HSE gives a F–Nb defect pair (F_i–Nb_Zr) in monoclinic zirconium oxide [P21/c] (charge -2, spin 1, about C1 symmetry, nucleus: Zr with 7 O at 2.03 to 2.30 Å, 3.39 Å from the atom with the most spin) (remark: not checked against measurements; the sign means little, as η is near 1) a ⁹¹Zr nuclear quadrupole coupling constant (NQCC) of 34.4 MHz and an EFG asymmetry parameter η of 0.93. a mean-field microkinetic model on rev-vdW-DF2 (worse than guessing on published processes) gives the TiF4/Si2H6 thermal ALD process for TiSi2 on Si-terminated C49 TiSi2(021) (a < c < b setting) (doses: 10 Pa for 2 s then 100 Pa for 10 s, with 5 s purges) (remark: this model missed its lab check; some by-products' volatility is assumed; self-limited growth) a net Si GPC at 200 °C of 0.72 atoms/nm², a net Ti GPC at 200 °C of 0.36 atoms/nm², a net Si GPC at 300 °C of 10 atoms/nm² and a net Ti GPC at 300 °C of 5.2 atoms/nm². HSE06 on r²SCAN geometries predicts that a Ga atom (bonded to 4 O; 2.93 Å from the defect) at an O vacancy holding one H (charge -1; as H on metal; the missing O was bonded to 3 Ga; nearest metals Ga at 1.9 Å, Ga at 2.0 Å, Ga at 2.5 Å, Ga at 2.9 Å and Zn at 3.0 Å) in amorphous GaZnO_x (Ga/Zn = 5/1) (remark: such values missed their lab check; a learned potential made the glass; metals trap two of the electrons; includes a lasting rearrangement of the glass) has a C_Q(⁷¹Ga) of 12.1 MHz. r²SCAN ΔSCF on r²SCAN+rVV10 geometries gives a surface Hf atom (bonded to 4 F and 4 O; 2.2 Å below the adsorbate-free surface's top heavy atom) beside intact adsorbed W(CO)6 on fluorinated monoclinic HfO2(-111), with 18.3 F per nm² (coverage 0.76 per nm²) (remark: its lab check passed, but had no case like this; the surface is metastable, as it has a lower form; a bond of the surface opens; less sure, as electrons probably drifted into a level that the hole pulls down; less sure for a transition metal in a compound) a binding energy offset of the hafnium 4f7/2 photoemission peak from the substrate's own peak of 0.98 eV and a ΔBE_final(Hf 4f7/2) vs. substrate peak of 0.33 eV. HSE06 on r²SCAN geometries gives a Ga atom (bonded to 4 O; 3.34 Å from the defect) at an O vacancy holding one H (charge +1; as H on metal; the missing O was bonded to 2 Ga; nearest metals Ga at 1.8 Å, Ga at 2.0 Å, Ga at 2.7 Å, In at 3.3 Å and In at 3.6 Å) in amorphous InGaO_x (In/Ga = 1/2) (remark: such values missed their lab check; a learned potential made the glass) a C_Q(⁷¹Ga) of -15.5 MHz. r²SCAN+rVV10 gives a C atom (in C3NiO3; bonded to O and Ni; one of 3 alike) of the adsorbed product of the step Ni(CO)4 → Ni(CO)3* + CO on β-Si3N4(0001) surface with 6.0 NH2 and 6.0 NH groups per nm² (adsorption density 0.67 nm⁻²) (remark: the product may have lower forms) an internuclear distance of the carbon-oxygen bond of 1.15 Å, an internuclear distance of the carbon-nickel bond of 1.77 Å and a vertical offset Δz from the highest non-H atom of the pre-adsorption surface of 2.7 Å. RPBE//r²SCAN+rVV10 gives the reaction PH3(g) + CH3* → PH2* + CH4(g) (exchange with a surface group; the molecule's H atom bonds to the surface group's C atom, and the rest of the molecule stays on the surface) at a surface In atom on otherwise uncovered (110) surface of InAs (H on an adjacent As, 1.57 nm² surface cell) (remark: not checked against measurements) an activation energy from the adsorbed state of 1.11 eV, a transition-state energy relative to the separated reactants of 0.98 eV and a ΔE‡_rev (adsorbed products) of 1.64 eV. ωB97X-V gives the saddle point for the gas-phase NiCl2 + SiH2Cl2 → NiHCl + SiHCl3 ligand-exchange reaction (triplet pathway, step 1 of 2) a r(Ni–Cl) of the scissile bond of 2.34 Å, a MBO of the Ni–Cl bond that breaks in the reaction of 0.51, a r(Si–H) of the scissile bond of 1.62 Å, a MBO of the Si–H bond that breaks in the reaction of 0.55, a Ni–H distance (bond formed in the reaction) of 1.67 Å and a Mayer bond order for the nickel–hydrogen bond established in the course of the reaction of 0.40. r²SCAN+rVV10 predicts that a Cl atom (in ClMo; bonded to Mo, and to 3 Ta of the surface) of reacted MoO2Cl2 (split into ClMo (on Ta), 2 × O (on Ta) and Cl (on Ta)) on bare θ-TaN(0001), ending in Ta (adsorption density 1.12 nm⁻²) (remark: the surface is metastable, as it has a lower form; other products may be lower) has an internuclear distance of the chlorine-molybdenum bond of 2.58 Å, a closest Cl–Ta contact distance to the surface of 2.51 Å, a Cl-Ta bond length to surface (max) of 2.62 Å and a vertical offset Δz from the highest non-H atom of the pre-adsorption surface of 1.9 Å. RPBE predicts that a single Re atom adsorbed on Cu(111) (remark: the same calculation in r2SCAN+rVV10 missed its lab check on barriers) has an E_d (hopping, easiest direction) of 0.017 eV. PBEsol + non-self-consistent spin-orbit coupling on rescaled r²SCAN geometries predicts that a freestanding (110) thin film (t = 0.66 nm) of Os2Al3 [I4/mmm] (conduction along [1-1-1] at 300 K, 3 atomic planes thick) (remark: not checked against measurements) has a ballistic electrical conductance per unit width with a rigid -0.2 eV shift of the Fermi level of 3.70 G₀/nm, a ballistic electrical conductance per unit width with a rigid -0.1 eV shift of the Fermi level of 4.74 G₀/nm, a ballistic electrical conductance per unit width with a rigid +0.1 eV shift of the Fermi level of 3.57 G₀/nm and a ballistic electrical conductance per unit width with a rigid +0.2 eV shift of the Fermi level of 3.12 G₀/nm. r²SCAN predicts that a H–W defect pair (H_i–W_Hf) in HfZrO4 (HZO) [Pc] (net spin moment: 1 μB for charge -2, 0 μB for charge -3, metastable defect configuration for charge -2) (remark: the host also self-traps holes; such values missed their lab check) has an emission linewidth at 0 K for hole capture by the -3 charge state of 0.45 eV. DD-PBE0 on HSE06 geometries predicts that In-site Ir in bixbyite indium sesquioxide (charge +3, spin 3/2, on the In site with 6 O at a mean 2.18 Å, about S6 symmetry, nucleus: In with 6 O at 2.12 to 2.29 Å, 6.11 Å from the atom with the most spin, mean of 6 alike) has a quadrupolar coupling constant C_Q of ¹¹⁵In of 183 MHz and a Voronoi spin population of the atom of 0.000 electrons. r²SCAN+rVV10 predicts that the ligand transfer F* + SiCl4 → Cl* + SiFCl3, which hands Cl to a top Sc atom (originally bonded to 6 F) on six-coordinated surface site of ScF3(100) (1.62 nm² supercell) has a zero-point correction to the activation barrier from the adsorbed state of 0.00 eV, a zero-point correction to the apparent activation barrier, measured from the separated reactants of 0.02 eV, a ZPE correction to the adsorption energy before reaction of 0.02 eV and a ZPE correction to the reaction energy (separated reactants → separated products) of 0.02 eV. r²SCAN predicts that a vacancy–Sn defect pair (V_Si–Sn_Si) in alpha-quartz silicon dioxide [P3221] (total spin moment of 0 μB in the -2 charge state and 1 μB in the -3 charge state) (remark: the same atoms are lower as another defect; it has rearranged away from the named sites; one charge is never the lowest (negative U); an unsure charge correction) has a ΔQ in the one-dimensional configuration coordinate diagram (-2/-3) of 10.39 amu^½ Å and a largest atom displacement on changing charge state, -2/-3 of 1.16 Å. ωB97M-V/SMD//B3LYP-D4 gives the second transition state in the aqueous cleavage of the Ge-Ge bond of Ge(GeH3)(OH)F-GeH3 (a cluster model of germanium) by F⁻ (3 further explicit waters, etchant at 1 mol/L, associative path; at this point: Ge-O forms and Ge-Ge breaks) a charge of the central Ge in Knizia's intrinsic atomic orbital scheme of 1.42 e, an IAO atomic charge on the departing Ge atom of -0.45 e and a Ge-O Wiberg bond order (forming bond) of 0.06. transition-state theory on r²SCAN+rVV10 gives the reaction O-H* + (O)2GaEt* → (O)3Ga* + C2H6 (later ligand exchange; following O-H* + GaEt3 → O-GaEt2* + C2H6 and then O-H* + O-GaEt2* → (O)2GaEt* + C2H6; the grafted Ga is bonded to two O and one OH of the surface) on (0001) surface of α-Al2O3, hydroxylated with 15.3 bridging OH per nm² (cell area 1.37 nm²) (remark: this method missed its lab check on barriers) a log₁₀(k/s⁻¹) for barrier crossing at 100 °C of -6.7, a log₁₀(k/s⁻¹) for barrier crossing at 200 °C of -2.5, a log₁₀(k/s⁻¹) for barrier crossing at 300 °C of 0.1 and a log₁₀(k/s⁻¹) for barrier crossing at 400 °C of 2.0. HSE06 (partly with r²SCAN force constants) + T-matrix and Boltzmann transport gives I on Si's site in diamond cubic Si [Fd-3m] (charge +2, 1 unpaired electron, no free-carrier scattering, 1e20 defects/cm³) (remark: the same calculation in r2SCAN missed its lab check on dopants that give free carriers; leaves out scattering by the defect's spin or reorientation; from a small supercell, whose images affect the defect strongly) a lattice thermal conductivity at room temperature with defect scattering from the mass difference only of 77.1 W/m·K and a lattice thermal conductivity κ_L at room temperature including only the force-constant perturbation of the defect of 74.3 W/m·K. BEEF-vdW on rev-vdW-DF2 geometries predicts that an ordered monolayer of the carboxylic acid C7HF5O2 (R-COOH → RCOO* + ½ H2, R = pentafluorophenyl) on clean nickel (111) surface (3.21 molecules/nm², 2 per cell) (remark: this kind of calculation missed its lab check; such changes were mostly too negative) has a work function change upon coating of 0.27 eV. PBEsol on rescaled r²SCAN geometries predicts that F trapped at a vacancy of Co in CoSi2 [Fm-3m] (F next to 2 Si, including the vacancy's formation, F taken from F2 gas, removed Co referred to the pure element) (remark: not checked against measurements) has a heat of solution without zero-point correction of 0.55 eV and a solution energy E_sol with r²SCAN ZPE of 0.57 eV. RPBE//rev-vdW-DF2 predicts that cleavage of RhCl3* into RhCl2* and Cl* on RhAl(110) with Al/Rh termination and 5.9 preadsorbed Cl per nm² (supercell area of 1.01 nm²) (remark: an adsorbed state may be short-lived; the saddle has no imaginary mode on a rigid slab) has an activation energy (E_a) relative to the adsorbed reactant state of 0.07 eV. r²SCAN molecular dynamics gives the recoil ejection of F from the surface of initially bare W(110), then modified (added F: 14.2 per nm²) (kick along the outward normal to the F atom, which has 2 F-W bonds to the surface and is outermost, 0.85 nm² cell at 0 K, one trajectory after a recoil of 5.66 eV) a largest force drawing F back toward the surface of 3.32 eV/Å, an outward z-displacement of F at max. force of 0.54 Å, a polar ejection angle θ as the F clears the surface of 4 °, a kinetic energy of F parallel to the surface at the moment of escape of 0.00 eV, a kinetic energy of the substrate when F clears the surface of 0.15 eV and a max. displacement in the slab as the F gets clear of 0.13 Å. GGA-PBEsol gives the band of the twist of CH2 bonded to two Mo and N (one mode per cell) at the reacting site after the step NMe2* → MeN=CH2* + H* (earlier: NMe2 is adsorbed alone) on pristine Mo(110) (1.1 nm² surface cell) (remark: such values missed their lab check in r2SCAN+rVV10; the product may have lower forms) a harmonic vibrational frequency of 983 cm^-1. r²SCAN+rVV10 gives an O atom (in ClMoO2; bonded to Mo, and to Ag of the surface) of the adsorbed product of the step MoO2Cl2 → MoO2Cl* + Cl* on bare Ag(111) surface (adsorption density 0.87 nm⁻²) (remark: the product may have lower forms) an internuclear distance of the oxygen-molybdenum bond of 1.71 Å, an adsorbate–surface O–Ag bond length of 2.48 Å and a vertical offset Δz from the highest non-H atom of the pre-adsorption surface of 2.5 Å.